Computed values

* uncovered (0001) face of cobalt, surface Co atom (bonded to 9 Co, and to Mg of the adsorbate; level with the adsorbate-free surface's top heavy atom; one of 3 alike) beside reacted MgCp2 (split into C5H5Mg (on Co) and C5H5 (on Co)), coverage 1.19 × 10¹⁴ cm⁻²: r2SCAN+rVV10 (remark: other products may be lower) shortest bond length Co-Co 2.38 Å, longest bond length Co-Co 2.47 Å, bond length Co-Mg (to the adsorbate) 2.65 Å
* gas-phase reaction ZrCl4 + HF → ZrFCl3 + HCl: PBE0-D3(BJ) (remark: not checked against measurements; the reactants first form a complex; the barrier from the reactants' complex may be much higher) activation enthalpy at 298 K (one step, from separated reactants) -2.7 kJ/mol, activation entropy at 298 K and 1 bar (one step, from separated reactants) -127 J/(mol K)
* hexagonal lanthanum sesquioxide in P3̄m1, O-site vacancy (V_O), O site surrounded by 4 La atoms averaging 2.39 Å away, m_tot(q = +2) = 0 μB, m_tot(q = +1) = 1 μB, q = +1 not in its ground-state configuration: DD-r2SCAN (remark: from an extrapolated curve; such barriers missed their lab check, and real ones can be far lower) classical capture barrier from the configuration-coordinate curves (electron capture at charge +2) 0.10 eV
* (0001)-oriented titanium with a clean surface, etch step ClF3(g) → Cl (on 3 Ti) + 3 F (each on 3 Ti) (ClF3 breaking its Cl-F bond), 1.19 nm² slab cell: r2SCAN+rVV10 (remark: not checked against measurements; no saddle was found; r2SCAN+rVV10's magnetism here may be an artefact) activation barrier (from the start of the path) 0.00 eV
* Zr–O bond cleavage by F⁻ in the zirconium silicate cluster model Zr(OH)₃-OSi(OH)₃ in aqueous solution, pathway with the entering group first bound to the metal, at 1 M etchant with 3 more explicit waters: ωB97M-V/SMD//B3LYP-D4 (remark: this method missed its lab check; includes the metal's uptake of water; the metal may hold too few waters; forms with a further bridge, which can be much lower, were left out) Gibbs energy of the reactant complex relative to the separated reactants (25 °C) -40.2 kJ/mol, Gibbs energy of the first transition state relative to the separated reactants (Zr-F forms, 25 °C) 2.1 kJ/mol, Gibbs energy of the first intermediate relative to the separated reactants (with the bond whole and a new group other than water on the metal, 25 °C) -62.1 kJ/mol, Gibbs energy of the second transition state relative to the separated reactants (2 H transfers, 25 °C) -20.5 kJ/mol, Gibbs energy of the second intermediate relative to the separated reactants (with the bond whole and a new group other than water on the metal, 25 °C) -33.2 kJ/mol, Gibbs energy of the third transition state relative to the separated reactants (Zr-O breaks, 25 °C) -11.4 kJ/mol
* low-density non-crystalline InGaZnO₄ (mass density 5.24 g/cm³), Ga atom (bonded to 4 O; 2.88 Å from the defect) at interstitial H (charge -1; as a hydroxyl; nearest metals Zn at 2.4 Å, Ga at 2.6 Å, In at 2.6 Å, In at 2.7 Å and Ga at 2.9 Å): LAK on r2SCAN geometries (remark: such values missed their lab check; a learned potential made the glass; metals trap two of the electrons, and in HSE06 such forms are almost never as stable as charge +1; the sign means little, as η is near 1) quadrupole coupling C_Q of ⁷¹Ga 12.4 MHz
* a-HfO₂ slab with 6.7 surface OH per nm², reaction Hf(NMe2)4 → HfC8H24N4(H)* (in which the surface's O-H bond parts, with what it took from the surface in brackets; Hf(NMe2)4 = tetrakis(dimethylamido)hafnium) at a full inhibitor layer of hexanethiol (bound by HexSH + OH* → C6H13S* + H2O; 4.2 per nm²), less one molecule per cell,, in-plane cell area 1.19 nm²: ωB97M-V//r2SCAN+rVV10 (remark: not checked against measurements; from a constrained structure, not a true saddle; one patch of a glass that a learned potential made; the reference layer relaxed to a lower form; the top may be a constrained point on the way into the layer) transition-state energy (relative to the separated reactants) -0.50 eV, shift of the transition-state energy by the inhibitor (inhibited less uninhibited surface, each at its best site) 2.14 eV
* isolated neutral He–Re atom pair, b = 0 trajectory on the lowest electronic state found, as a function of relative translational energy: scalar-relativistic PBE0 (remark: not checked against measurements) distance of closest approach (at 300 eV) 0.4735 Å, distance of closest approach (at 1000 eV) 0.299 Å, distance of closest approach (at 3000 eV) 0.1836 Å
* gaseous Al(OH)2⁺, singlet, cation of: dihydroxoaluminium: ωB97X-D3(BJ) (remark: a structure keeps a stray imaginary mode) Al-O distance (center to ligand) 1.590 Å, O-Al-O angle 180 degrees
* H transfer to the surface (Si₃H₈* → SiH₃SiH₂SiH₂* + H*) on the Si-terminated C54-TiSi₂(111) slab with a preadsorbed Si adlayer of 8.8 atoms nm⁻², slab cell with a surface area of 1.36 nm²: harmonic transition-state theory on rev-vdW-DF2 (remark: this method missed its lab check on clean surfaces' barriers) log10 of the forward rate constant in s⁻¹ (200 °C) 4.0, log10 of the forward rate constant in s⁻¹ (300 °C) 5.3, log10 of the forward rate constant in s⁻¹ (400 °C) 6.3, log10 of the backward rate constant in s⁻¹ (300 °C, per site at unit coverages) 0.8, log10 of the reaction probability per collision from the gas (300 °C) -7.1
* Si–O bond-breaking reaction in the etching of SiO₂ by aqueous HF₂⁻ with NH₄⁺, modeled by the Si(OSiH₃)₂(OH)-OSiH₃ cluster, 1 M pre-complexed etchant, +3 explicit H2O, associative route: LC-ωPBE-D3(BJ)/SMD//B3LYP-D4 (remark: this method missed its lab check) Gibbs energy of the product complex relative to the separated reactants (25 °C) 26.0 kJ/mol
* clean (110) facet of W, reaction HfCl4 → HfCl3* + Cl*, in-plane cell area 1.13 nm²: rev-vdW-DF2//r2SCAN+rVV10 (remark: not checked against measurements; other bonds change too) reaction energy (from the separated reactants to the adsorbed products) -2.66 eV
* free-standing monolayer 1H-MoS₂ with one Nb_Mo substitutional defect and one adsorbed Ni atom: r2SCAN+rVV10 (remark: this method missed its lab check; the path crosses beside the opening) energy relative to the free atom (at the transition state for passing through) -0.46 eV, energy relative to bulk Ni (at the transition state for passing through) 4.39 eV, energy relative to an adatom on the pristine sheet (at the transition state for passing through) 2.81 eV
* amorphous In-Ga-Zn oxide (In:Ga:Zn = 5:1:6), O atom (bonded to 4 In; 2.97 Å from the defect) at an O vacancy (charge 0; the missing O was bonded to 3 In; nearest metals In at 1.3 Å, In at 2.2 Å, In at 3.0 Å, Zn at 3.3 Å and In at 3.3 Å): r2SCAN (remark: not checked against measurements; a learned potential made the glass; includes a lasting rearrangement of the glass; with the core hole its sign may differ) initial-state O 1s binding-energy shift (relative to its element's mean in the defect-free film) 0.44 eV, initial-state O 1s binding-energy shift (relative to the same atom without the defect) -0.21 eV
* AlN in P63mc, P on N's site at the I1 stacking fault on (0001), charge 0: r2SCAN Bader charge of P (on the site nearest the fault plane) -2.36 e, distance from P to its nearest atom (on the site nearest the fault plane) 2.186 Å, Bader charge of P (far from the fault) -2.37 e, distance from P to its nearest atom (far from the fault) 2.181 Å, relaxation volume (far from the fault) 15.4 Å³
* Al7 In1 N8 in Cm, Hf-on-In substitution (Hf_In), ordered compound, μi set to the pure elements: HSE06 (remark: a hybrid suits this metal reservoir poorly; not checked against measurements) formation energy with Fermi level in mid gap -3.50 eV, most stable charge with Fermi level in mid gap 1 e, formation energy with Fermi level at valence band top (charge +1) -5.78 eV
* aqueous scission of the silicon–oxygen bond in SiF₃-OSi(OSiH₃)₃ (a molecular model for SiO₂) by HF in the presence of H₃O⁺, 1 M pre-complexed etchant, +3 explicit H2O, associative route: PBE0-D3(BJ)/SMD//B3LYP-D4 (remark: this method missed its lab check) Gibbs energy of the fourth transition state relative to the separated reactants (Si-O breaks, 25 °C) 59.6 kJ/mol, Gibbs energy of the product complex relative to the separated reactants (25 °C) 39.9 kJ/mol
* F adatoms on the Al-terminated (110) surface of γ-TiAl, slab cell with a surface area of 1.37 nm²: r2SCAN+rVV10//rev-vdW-DF2 (remark: not checked against measurements; the surface itself rearranges; may be far too high, as forms that rebuild the surface were set aside; the slab's lower magnetic state isn't used) mean formation energy per adsorbate (23.4 per nm², against F2(g)) -4.70 eV
* Cl at the (101̄1)[12̄10] symmetric tilt grain boundary of hcp Ru, solute replacing Ru at 1.9 Å from the GB plane, coverage of 1 atom per 0.66 nm²: r2SCAN (remark: this method missed its lab check) segregation energy from a substitutional site in bulk Ru (negative if bound) -0.65 eV
* β-Ga2O3 (C2/m) with Nb on 8.33% of the Ga sites (3.2×10²¹ cm⁻³), periodic array of neutral dopants, site beside 6 O, at the undoped r2SCAN lattice, site symmetry m, no spin-orbit coupling: HSE06 on r2SCAN geometries (remark: not checked against measurements) shift of the valence band edge on doping (aligned at the host's cores) -0.064 eV, spectral weight kept by the valence band edge 96 %, share of the valence band edge on Nb 0.2 %, spin splitting of the valence band edge (minority minus majority) 0.023 eV, shift of the conduction band edge on doping (aligned at the host's cores) 0.255 eV, spectral weight kept by the conduction band edge 86 %
* Pca2₁ ZrO₂ with 12.5% Ta on cation sites and 6.25% N on anion sites, zero external stress, single Zr₂₈Ta₄O₆₀N₄ SQS cell, concerted ferroelectric switching via tetragonal geometry: r2SCAN+rVV10 mean travel of the anions relative to the cations 0.571 Å, effective charge of an anion over its travel -1.98 e
* adsorbed tungsten cluster of 5 atoms on single-layer WSe₂, most stable horizontal arrangement: r2SCAN+rVV10 shortest W-W distance within the cluster 2.28 Å, shortest distance to a surface Se atom 2.48 Å, net Bader charge on the cluster 0.89 e, net Hirshfeld spin moment on the cluster 0.4 μB, adhesion energy against the free cluster frozen in this shape (positive if bound) 4.12 eV
* the gas-phase silylation Pt(acac)2 + SiH4 → Pt(SiH3)(acac) + Hacac, Hacac: acetylacetone (enol), acac: acetylacetonate: ωB97M-V//ωB97X-D3(BJ) (remark: not checked against measurements; a far lower saddle may exist) transition-state enthalpy at 298 K (relative to the separated reactants, singlet path, step 2 of 2) 54.0 kJ/mol
* aqueous C4H16N3³⁺, singlet, protonated at amine N ×3; ligand, in any protonation state: diethylenetriamine: B3LYP-D4/C-PCM with 12 explicit outer waters mean number of hydrogen bonds donated to the outer waters 7.3, mean number of hydrogen bonds accepted from the outer waters 0.0